Simulation summary

Calculations on Y2CuGa [Fm-3m] with DFT (LDA) (remark: without LO-TO splitting) yield a highest-frequency Γ mode without LO–TO splitting of 168 cm^-1.
Calculations on HfSnSe2Te2 [P-3m1] (uniaxial strain ∥ [0001]: -1.2%) with HSE06+D3(BJ) (remark: without LO-TO splitting) yield a highest-frequency Γ mode without LO–TO splitting of 256 cm^-1.
Calculations on BaCdCO3F2 [P6_3/m] with DFT-r2SCAN (remark: without LO-TO splitting) yield a highest-frequency Γ mode without LO–TO splitting of 1458 cm^-1.
With DFT-PBEsol, we obtain for IrAl5 [Pmmm] (+2.4% biaxial strain parallel to (010), zero out-of-plane strain) (remark: without LO-TO splitting) a highest-frequency Γ mode without LO–TO splitting of 383 cm^-1.
With PET-MAD-S 1.6 (machine-learned potential), we obtain for W5Mo [P4/mmm] (remark: without LO-TO splitting) a highest-frequency Γ mode without LO–TO splitting of 227 cm^-1.
With PET-OMat-S (machine-learned potential), we obtain for Sr2Ni3 [P-3m1] (remark: without LO-TO splitting) a highest-frequency Γ mode without LO–TO splitting of 257 cm^-1.
With r2SCAN+rVV10, we obtain for YIn2SbTe6 [Pm] (remark: without LO-TO splitting) a highest-frequency Γ mode without LO–TO splitting of 184 cm^-1.
With PET-MAD-S 1.6+D3(BJ) (machine-learned potential), we obtain for FrScO2 [I-42d] (remark: without LO-TO splitting) a highest-frequency Γ mode without LO–TO splitting of 776 cm^-1.
With DFT-PBEsol, we obtain for Sr2AsI [R-3m] (uniaxial strain ∥ [1-100]: +3%, transverse dimensions constant) (remark: without LO-TO splitting) a highest-frequency Γ mode without LO–TO splitting of 149 cm^-1.
With DFT-r2SCAN, we obtain for ordered PbS0.25Se0.5Te0.25 [R3m] ((11-20) in-plane biaxial strain of +1.5%) (remark: without LO-TO splitting) a highest-frequency Γ mode without LO–TO splitting of 198 cm^-1.
Calculations on Ba2HfS2Se2 [I4/mmm] (-1.2% biaxial strain in the (001) plane) with DFT-HSE06 (remark: without LO-TO splitting) yield a highest-frequency Γ mode without LO–TO splitting of 372 cm^-1.
With MACE-MPA-0 (machine-learned potential), we obtain for Ta8MnMo [P-1] (pressure: 5 GPa) (remark: without LO-TO splitting) a highest-frequency Γ mode without LO–TO splitting of 239 cm^-1.